{"formula": "ZrPbO4", "sg": "I41md", "xc": "DFT-HSE06", "theoretical lowest direct bandgap [eV]": 2.432}